Simulation summary

At the spin-polarised G0W0@HSE06 (with r2SCAN+U's spin-orbit coupling added) level, LaCu2O4 (C2/c) (start: HSE06) shows an Eg (HSE06+G0W0+SOC) of 2.16 eV, a splitting between majority- and minority-spin CBMs (HSE06-based G0W0, SOC included) of 0.05 eV and an onset of unoccupied d states measured from EC (G0W0+SOC, HSE06 starting point) of 0.00 eV. At the spin-polarised G0W0@HSE06 (with r2SCAN+U's spin-orbit coupling added) level, MgNi₂O₄ (I4₁/amd) (start: HSE06) shows an Eg (HSE06+G0W0+SOC) of 2.21 eV, a splitting between majority- and minority-spin CBMs (HSE06-based G0W0, SOC included) of 0.61 eV and an onset of unoccupied d states measured from EC (G0W0+SOC, HSE06 starting point) of 0.00 eV.